First-principles data

zircon-type hafnium(IV) silicate, P(Si) defect, charge +1, atom: Si with 4 O at 1.62 to 1.63 Å, 3.6 Å from the defect by PBEsol ΔSCF on r2SCAN geometries (remark: such values missed their lab check; the frozen core may make Si's shifts 10 to 20% too large) → ΔE_B(Si 2p) relative to the perfect crystal 0.27 eV
amorphous SiO2 on amorphous InGaZnO4, Si atom (bonded to 3 O at 1.62 to 1.63 Å and 1 Si at 2.50 Å; 1.3 Å from the defect's centre; 4.0 Å into the amorphous SiO2 from the interface) at an O vacancy (charge 0; 3.0 Å into the amorphous SiO2 from the interface) in a stack by PBEsol ΔSCF on HSE06 geometries (remark: atoms' shifts narrowly missed their lab check; one small model of the interface; the frozen core made Si's shifts 12% too large in test molecules) → E_B − ⟨E_B⟩ for Si 2p (average taken inside the amorphous SiO2 without the defect) -0.42 eV, Si 2p binding energy shift due to initial-state effects, relative to the line averaged over the interior of the amorphous SiO2 before the defect is introduced 0.18 eV, total minus initial-state Si 2p BE shift, both measured from the mean line inside the amorphous SiO2 with the defect absent -0.60 eV